monoclinic ordered Hf$_{0.5}$Zr$_{0.5}$S$_{3}$ (Pm), carriers: electrons
functional: a calculation of masses (PBEsol's bands fitted to HSE06's, without spin-orbit coupling)
remark: or more
largest principal electron effective mass (HSE06): 50 m0